Compound; Functional; Remark; Result
gas-phase addition reaction of MoO2Cl2 with H2O giving MoO(OH)2Cl2; r2SCAN-D4//ωB97X-D3(BJ); not checked against measurements; Δ‡H at 298 K (singlet PES, referenced to separated reactants) 54.5 kJ/mol
gas-phase reaction SiH3CH2CHCH2 → CH3CHCH2 + SiH2; ωB97M(2)//PBE0-D3(BJ); the same calculation in ωB97M-V missed its lab check on main-group barriers; enthalpy barrier at 298 K for one step 290.4 kJ/mol